Computed values

Sc-rich 1/2[1 $\bar{1}$ 1](2 1 0) APB in CsCl-type ScAl | r²SCAN (remark: without spin, though a magnetic state lies lower) | largest void radius, taken to atomic centers with no atomic radius subtracted: 2.00 Å